DFT results

| compound | symmetry | functional | remark | E_f [eV atom⁻¹] |
|---|---|---|---|---|
| Ti3MoSi4 | Pmm2 | LDA | doubtful: it includes the strain energy of another functional's geometry | -0.5 |
| Rb2CsSbF6 | R3 | PET-MAD-S 1.6 (machine-learned potential) | - | -2.8 |
| Ti2SiC | P4/mmm | r2SCAN | - | -0.3 |
| In5Ga2As2Sb5 | R3m | vdW-DF3-opt2 | doubtful: it includes the strain energy of another functional's geometry | -0.1 |
| ordered Ba0.5Ca0.5As | P-6m2 | MS2 | doubtful: it includes the strain energy of another functional's geometry | -1.2 |
| PtRh2Nb3 | P4/mmm | r2SCAN+SOC | - | -0.5 |
| YIn2AlN4 | Pm | PET-OMAD-S (machine-learned potential) | - | -0.7 |
| Ba2CN2I2 | C2/m | LDA | doubtful: it includes the strain energy of another functional's geometry | -1.5 |
| AlGaAsSb | Pmc2_1 | r2SCAN | - | -0.4 |
| BiMgRbBr6 | P312 | PBEsol | - | -1.4 |
| Ga2InP2As | I-4m2 | r2SCAN | - | -0.4 |
| RuY2Si2 | P4/mbm | PBEsol | - | -0.8 |
| MgBaSeS | Pmm2 | PET-MAD-S 1.6 (machine-learned potential) | - | -2.0 |
| ordered Li3As0.5P0.5 | P-6m2 | PBEsol | - | -0.7 |
| Ti5Nb | P-62m | PBEsol | - | 0.1 |
| Mo4CrNb3 | P4/mmm | HSE06 | - | 0.1 |
| HgCd5S4Te2 | P3m1 | LDA | doubtful: it includes the strain energy of another functional's geometry | -0.5 |
| LiF3 | R-3m | PBEsol | doubtful: it relaxed to a cell whose proportions differ from the given one's by over 8% | -1.3 |
| Mg4BeSe3Te2 | Imm2 | LDA | - | -0.9 |
| Zn2LiNaRb2O4 | Cm | PBEsol | - | -1.4 |
| AlGaIn2Sb2P2 | P1 | PBEsol | - | -0.2 |
| Al4Ga3InLa2Ba2 | I4mm | PBEsol+D3 | - | -0.4 |
| Pd2CuIn | P4/mmm | PBEsol | - | -0.4 |
| In2Ni2Ge | P-3m1 | r2SCAN | - | -0.2 |